First-principles data

* Ba2Ca2SiGeS8 (space group Pm): DFT (PBEsol) (remark: doubtful: the cell and its end members may not have kept one structure) mixing energy relative to BaCaGeS<sub>4</sub> and BaCaSiS<sub>4</sub> in the P21/m structure 0.954 meV/atom